| formula | symmetry | system | observed | method | result |
|---|---|---|---|---|---|
| W2Ta | P-3m1 | - | - | PBE | cell parameter a 4.549 Å; cell parameter along the c axis 2.800 Å |
| Li5TlIn | R3m | Cd substituting for Tl, 1 in 4 | - | LDA | cell parameter a 4.559 Å; cell parameter along the c axis 19.72 Å; ⟨dNN⟩ (dopant site, 14-fold coordination) 2.992 Å; volumetric strain based on volume per atom -0.247 % |
| CuSe | Pmmn | - | CuSe (P63/mmc): density 5.99 g/cm³ (298 K) | PBE+D3(BJ) | cell parameter a 2.825 Å; lattice constant b 3.924 Å; cell parameter along the c axis 6.303 Å; D_calc 6.775 g/cm3; average distance from each atom to its closest neighbor 2.408 Å; avg. interlayer spacing 6.303 Å |
| WVS2Se2 | P-6m2, No. 187 | - | - | PBE+D3(BJ) | cell parameter a 3.206 Å; cell parameter along the c axis 12.30 Å |
| Si4Ge3Sn | P3m1, No. 156 | - | - | PBE | cell parameter a 4.024 Å; cell parameter along the c axis 13.31 Å |
| BiSb3STe5 | Cm, No. 8 | - | - | PBE+D3(BJ) | cell parameter a 7.340 Å; lattice constant b 4.238 Å; cell parameter along the c axis 19.70 Å |
| ScNbSi4 | F222 | - | - | PBEsol | cell parameter a 4.911 Å; lattice constant b 8.402 Å; cell parameter along the c axis 8.756 Å; D_calc 4.599 g/cm3; average distance from each atom to its closest neighbor 2.590 Å; closest atom–atom distance 2.572 Å |
| InGaAl2N4 | Pm | - | - | PBE | cell parameter a 5.641 Å; lattice constant b 3.245 Å; cell parameter along the c axis 5.659 Å |